Computed values

trigonal ScGeBi₃Se₇ (P3m1), +1.8% shear strain between [0001] and [11-20] by LDA => calculated lowest direct bandgap 0.591 eV
orthorhombic BC₂As (Pmm2) by PBE => electronic DOS in a window of about ±0.2 eV centered on the Fermi energy 0.015 states/eV per atom
orthorhombic antimony triselenide (Pnma), +1% biaxial strain in the (100) plane by r²SCAN+D3(BJ) => longest Se bond length in the first coordination shell 2.809 Å, (100) out-of-plane strain -0.923 %
trigonal Cu₂InGaO₄ (P-3m1) by r²SCAN+rVV10 (remark: doubtful) => directionally averaged hole effective mass (harmonic mean) 3.211 m0